Y8Ti, (100) film, about 10 Å thick ({110} on the underlying cubic axes), with Sc for the outermost Y
functional: DFT (PBEsol)
average distance from each atom to its closest neighbor: 3.168 Å
thickness t measured between outermost atomic centres: 8.097 Å
shortest interatomic distance between a substituted site and the remainder of the film: 3.044 Å

Mg6RhBi2 in P-62m, (10-10) surface, 7.0 Å film
functional: r2SCAN meta-GGA
average distance from each atom to its closest neighbor: 2.806 Å
z_max − z_min of the slab's atomic positions: 5.027 Å
smallest interatomic separation: 2.616 Å

Hg₂Se₄TeZn₃ in #160, (010) surface, 4.2 Å film
functional: HSE06 hybrid DFT
average distance from each atom to its closest neighbor: 2.469 Å
z_max − z_min of the slab's atomic positions: 2.722 Å
smallest interatomic separation: 2.383 Å

F₆FeLa in #225, (001) surface, 12.8 Å film
functional: HSE06 hybrid DFT
average distance from each atom to its closest neighbor: 1.973 Å
z_max − z_min of the slab's atomic positions: 12.27 Å
smallest interatomic separation: 1.793 Å

Ni₂Pd₅ in #139, (100) surface, 4.0 Å film
functional: DFT (PBEsol)
average distance from each atom to its closest neighbor: 2.488 Å
z_max − z_min of the slab's atomic positions: 2.819 Å
smallest interatomic separation: 2.300 Å

TiTa2 in I4/mmm, (110) surface, 7.0 Å film
functional: r2SCAN meta-GGA
average distance from each atom to its closest neighbor: 2.738 Å
z_max − z_min of the slab's atomic positions: 4.508 Å
smallest interatomic separation: 2.719 Å

BaCuPdSb₂ in #129, (100) surface, 4.7 Å film
functional: r2SCAN meta-GGA
average distance from each atom to its closest neighbor: 2.710 Å
z_max − z_min of the slab's atomic positions: 2.672 Å
smallest interatomic separation: 2.543 Å

MgYbGa4 in P-6m2, (11-20) surface, 8.7 Å film
functional: r2SCAN meta-GGA
average distance from each atom to its closest neighbor: 2.705 Å
z_max − z_min of the slab's atomic positions: 7.050 Å
smallest interatomic separation: 2.588 Å

AlAuTi in #194, (11-20) surface, 4.4 Å film
functional: r2SCAN meta-GGA
average distance from each atom to its closest neighbor: 2.752 Å
z_max − z_min of the slab's atomic positions: 2.703 Å
smallest interatomic separation: 2.738 Å

CaLa₃Pt₂ in #26, (110) surface, 8.6 Å film
functional: DFT (PBEsol)
average distance from each atom to its closest neighbor: 2.866 Å
z_max − z_min of the slab's atomic positions: 7.511 Å
smallest interatomic separation: 2.820 Å

AlCuPt, (110) film, about 8 Å thick, with Co for the outermost Cu
functional: DFT (PBEsol)
average distance from each atom to its closest neighbor: 2.429 Å
thickness t measured between outermost atomic centres: 6.145 Å
shortest interatomic distance between a substituted site and the remainder of the film: 2.375 Å

Ba₂SeTe in #166, (11-20) surface, 4.8 Å film
functional: HSE06 hybrid DFT
average distance from each atom to its closest neighbor: 3.127 Å
z_max − z_min of the slab's atomic positions: 2.686 Å
smallest interatomic separation: 3.062 Å

LaCuIn2, (001) film, about 11 Å thick (on the ordered crystal's own axes), with Al for the outermost In
functional: DFT (PBEsol)
average distance from each atom to its closest neighbor: 2.773 Å
thickness t measured between outermost atomic centres: 9.572 Å
shortest interatomic distance between a substituted site and the remainder of the film: 2.652 Å

Rb2RuCl5Br in I4mm, (100) surface, 7.0 Å film
functional: r2SCAN meta-GGA
average distance from each atom to its closest neighbor: 2.587 Å
z_max − z_min of the slab's atomic positions: 6.715 Å
smallest interatomic separation: 2.309 Å

AgCuW in #107, (100) surface, 10.9 Å film
functional: r2SCAN meta-GGA
average distance from each atom to its closest neighbor: 2.581 Å
z_max − z_min of the slab's atomic positions: 9.670 Å
smallest interatomic separation: 2.420 Å

Ta4WC5 in I4/mmm, (001) surface, 11.0 Å film
functional: r2SCAN meta-GGA
average distance from each atom to its closest neighbor: 2.156 Å
z_max − z_min of the slab's atomic positions: 8.973 Å
smallest interatomic separation: 2.089 Å

BiCuO₃, (001) film, about 13 Å thick (on the ordered crystal's own axes), with Sb for the outermost Bi
functional: DFT (PBEsol)
average distance from each atom to its closest neighbor: 1.887 Å
thickness t measured between outermost atomic centres: 11.05 Å
shortest interatomic distance between a substituted site and the remainder of the film: 2.018 Å

α-TeO2 in P41212, (100) surface, 9.7 Å film
functional: HSE06 hybrid DFT
average distance from each atom to its closest neighbor: 1.851 Å
z_max − z_min of the slab's atomic positions: 9.127 Å
smallest interatomic separation: 1.793 Å

YGe3 in Cmcm, (100) surface, 6.0 Å film
functional: r2SCAN meta-GGA
average distance from each atom to its closest neighbor: 2.562 Å
z_max − z_min of the slab's atomic positions: 3.983 Å
smallest interatomic separation: 2.412 Å

Co2NiAg in P4mm, (110) surface, 5.5 Å film
functional: DFT (PBEsol)
average distance from each atom to its closest neighbor: 2.406 Å
z_max − z_min of the slab's atomic positions: 4.096 Å
smallest interatomic separation: 2.289 Å

Cd₂HgO₃ in #166, (11-20) surface, 6.8 Å film
functional: HSE06 hybrid DFT
average distance from each atom to its closest neighbor: 2.082 Å
z_max − z_min of the slab's atomic positions: 5.623 Å
smallest interatomic separation: 1.959 Å

AsCoHfZr in #11, (100) surface, 9.9 Å film
functional: r2SCAN meta-GGA
average distance from each atom to its closest neighbor: 2.528 Å
z_max − z_min of the slab's atomic positions: 8.708 Å
smallest interatomic separation: 2.439 Å

CaGa₂Ni₂ in #139, (100) surface, 6.1 Å film
functional: r2SCAN meta-GGA
average distance from each atom to its closest neighbor: 2.489 Å
z_max − z_min of the slab's atomic positions: 4.056 Å
smallest interatomic separation: 2.304 Å

CaI₄Tl₂ in #12, (100) surface, 13.0 Å film
functional: DFT (PBEsol)
average distance from each atom to its closest neighbor: 3.160 Å
z_max − z_min of the slab's atomic positions: 10.61 Å
smallest interatomic separation: 3.038 Å

CdMgTe₂ in #8, (010) surface, 9.2 Å film
functional: HSE06 hybrid DFT
average distance from each atom to its closest neighbor: 2.762 Å
z_max − z_min of the slab's atomic positions: 7.367 Å
smallest interatomic separation: 2.734 Å

InNiPdY, (110) film, about 9 Å thick, with Pb for the outermost In
functional: DFT (PBEsol)
average distance from each atom to its closest neighbor: 2.699 Å
thickness t measured between outermost atomic centres: 7.435 Å
shortest interatomic distance between a substituted site and the remainder of the film: 2.762 Å

Au₆CrPd₂ in #12, (010) surface, 4.0 Å film
functional: r2SCAN meta-GGA
remark: not the ground state
average distance from each atom to its closest neighbor: 2.743 Å
z_max − z_min of the slab's atomic positions: 2.076 Å
smallest interatomic separation: 2.659 Å

Mo₃W₄ in #12, (110) surface, 13.0 Å film
functional: r2SCAN meta-GGA
average distance from each atom to its closest neighbor: 2.649 Å
z_max − z_min of the slab's atomic positions: 11.99 Å
smallest interatomic separation: 2.512 Å

RhTi₂W, (110) film, about 9 Å thick, with Zr for the outermost Ti
functional: DFT (PBEsol)
average distance from each atom to its closest neighbor: 2.634 Å
thickness t measured between outermost atomic centres: 7.015 Å
shortest interatomic distance between a substituted site and the remainder of the film: 2.700 Å

Ag₅Pd₂ in #15, (001) surface, 3.7 Å film
functional: r2SCAN meta-GGA
average distance from each atom to its closest neighbor: 2.711 Å
z_max − z_min of the slab's atomic positions: 3.091 Å
smallest interatomic separation: 2.662 Å

ScSiZr in #129, (100) surface, 12.0 Å film
functional: r2SCAN meta-GGA
average distance from each atom to its closest neighbor: 2.776 Å
z_max − z_min of the slab's atomic positions: 10.35 Å
smallest interatomic separation: 2.716 Å

Ca₂N₂Rh in #139, (001) surface, 18.4 Å film
functional: r2SCAN meta-GGA
average distance from each atom to its closest neighbor: 2.102 Å
z_max − z_min of the slab's atomic positions: 16.02 Å
smallest interatomic separation: 1.851 Å